{"compound": "Cu", "space_group": "Fm-3m", "system": "Ru-P pair (Ru on Cu's site and P on Cu's site), 108-site supercell", "method": "RPBE on rescaled r²SCAN geometries", "remark": "not checked against measurements; only an order of magnitude, with no vibrational entropy", "equilibrium log₁₀[c_pair/(c1 c2)] in dilute solution at 100 °C (c1 and c2 for unpaired atoms, all concentrations per host atom)": 6.2, "equilibrium log₁₀[c_pair/(c1 c2)] in dilute solution at 400 °C (c1 and c2 for unpaired atoms, all concentrations per host atom)": 3.9}
{"compound": "gas-phase dissociative electron attachment e⁻ + AlMe2(OSiH3) → AlMe(OSiH3)⁻ + CH3", "method": "PBE0-D3(BJ)//ωB97X-D3(BJ)", "remark": "not checked against measurements", "thermochemical threshold at 0 K [eV]": 2.23}
{"compound": "the reaction MoH2(Cp)* → MoH2* + (Cp)* on Mo/N-terminated β-Mo2N(001)", "method": "harmonic transition-state theory on RPBE//rev-vdW-DF2", "remark": "no saddle, and the path may rise further", "decadic logarithm of the forward rate coefficient in s⁻¹ at 200 °C": -2.3, "decadic logarithm of the forward rate coefficient in s⁻¹ at 300 °C": 0.3, "decadic logarithm of the forward rate coefficient in s⁻¹ at 400 °C": 2.2, "300 °C reverse rate constant per site at unit coverages, log10(k/s⁻¹)": 10.2}
{"compound": "amorphous In-Zn mixed oxide with a molar In-to-Zn ratio of 1:3", "system": "O atom (bonded to 1 In and 3 Zn at 1.89 to 2.14 Å), non-defective cell, melt-quench realization 1", "method": "DFT (r2SCAN)", "remark": "such values missed their lab check; a learned potential made the glass", "NQCC C_Q for ¹⁷O [MHz]": 1.92, "η (EFG)": 0.46}
{"compound": "4H-silicon carbide", "system": "point defect Mo_{Si}, quasi-cubic Si site, spin moment 0 μB in charge state +2 and 1 μB in charge state +1", "method": "DFT (r2SCAN)", "ΔQ (+2/+1) [amu^½ Å]": 0.58, "peak atomic displacement for the +2/+1 charge-state pair [Å]": 0.05}
{"compound": "R3m-phase InGaZnO4 doped on the Zn site at La/(La + Zn) = 25 at.% (3.1×10²¹ La atoms/cm³)", "system": "crystal with separate Ga and Zn layers, neutral dopants in a periodic supercell, undoped r2SCAN lattice parameters, without SOC", "method": "LAK on r²SCAN geometries", "remark": "not checked against measurements", "Ω_cell × rms electron–dopant matrix element Mkk′ for k and k′ 1.12 Å⁻¹ apart at 2.69 eV from the band edge [eV Å³]": 49}
{"compound": "amorphous oxide with a metal composition of In:Ga:Zn = 3:1:2", "system": "O atom (bonded to 2 In and 1 Zn; to 2 In and 2 Zn without the defect; 3.29 Å from the defect) at an O vacancy (charge +2; the missing O was bonded to 2 In and 1 Ga; nearest metals Ga at 2.4 Å, In at 2.6 Å, Ga at 3.2 Å, In at 3.3 Å and Zn at 3.4 Å)", "method": "DFT (r2SCAN)", "remark": "such values missed their lab check; a learned potential made the glass", "NQCC C_Q for ¹⁷O [MHz]": 3.81, "η (EFG)": 0.66}
{"compound": "hexagonal niobium disilicide (NbSi2)", "space_group": "P6422", "system": "(10-11) face, outer planes as cut: NbSi/Si/Si2/Si at depths of 0.0/0.5/1.2/1.8 Å", "method": "rev-vdW-DF2", "remark": "not checked against measurements", "γ_surf (at mid-range chemical potentials) [J m⁻²]": 2.40, "γ_surf (Si-poor limit) [J m⁻²]": 2.48, "γ_surf (Si-rich limit) [J m⁻²]": 2.32}
{"compound": "quartz (silica)", "space_group": "P3221", "system": "(P_{Si} + F_{O}) complex, charge -1, spin 1/2, about C1 symmetry, nucleus: O with 1 Si at 1.61 Å and 1 P at 1.62 Å, 1.62 Å from the atom with the most spin", "method": "hybrid DFT (HSE06)", "remark": "this charge is never the stable one", "¹⁷O isotropic hyperfine coupling constant [MHz]": -4.73, "anisotropic ¹⁷O hyperfine coupling constant b (A∥ = a + 2b) [MHz]": -3.69, "CQ(¹⁷O) [MHz]": -7.35, "quadrupole asymmetry parameter": 0.37, "local spin population from Voronoi analysis [electrons]": 0.026, "l = 0 projected spin population in the atom's PAW sphere [electrons]": 0.001}
{"compound": "gaseous Cu(NH2)(acac)⁺", "system": "singlet, cation of: (acetylacetonato)(amido)copper", "method": "ωB97M-V//ωB97X-D3(BJ)", "remark": "a ground state's spin is unsure; spin-contaminated", "singlet–triplet electronic energy gap (ET − ES) [eV]": 0.09}
{"compound": "Zn/Hf co-doped zinc-blende AlN (25% Zn and 25% Hf, as fractions of cation sites)", "system": "fully relaxed, single Al24Zn12Hf12N48 SQS", "method": "DFT (LDA)", "remark": "not checked against measurements", "energy difference from the wurtzite phase, E − E_wurtzite [meV per formula unit]": 47.9}
{"compound": "polar orthorhombic (Pca21) Hf0.5Zr0.5O2 with Ce on 12.5% of the cation sites", "system": "(111) film, 0% epitaxial strain, one Hf14Zr14Ce4O64 SQS supercell", "method": "DFT-PBEsol", "remark": "not checked against measurements", "unit-cell parameter a [Å]": 5.271, "unit-cell dimension along the b axis [Å]": 5.093, "c-axis length [Å]": 5.121}